DFT results

4H-SiC (P63mc), Na on Si's site, 4H polytype, quasi-cubic (k) Si site, neutral, 3 unpaired electrons, 1e20 defects/cm³ | HSE06 (partly with r2SCAN force constants) + T-matrix and Boltzmann transport (remark: the same calculation in r2SCAN missed its lab check; leaves out scattering by the defect's spin or reorientation; the change in the bonds probably reaches beyond the atoms calculated; from a small supercell, whose images affect the defect strongly) | average inverse relaxation time for phonon-defect scattering at 2 THz: 0.78 ns⁻¹ | average inverse relaxation time for phonon-defect scattering at 3 THz: 5.2 ns⁻¹ | average inverse relaxation time for phonon-defect scattering at 4 THz: 35 ns⁻¹ | average inverse relaxation time for phonon-defect scattering at 6 THz: 190 ns⁻¹ | average inverse relaxation time for phonon-defect scattering at 8 THz: 120 ns⁻¹ | average inverse relaxation time for phonon-defect scattering at 12 THz: 110 ns⁻¹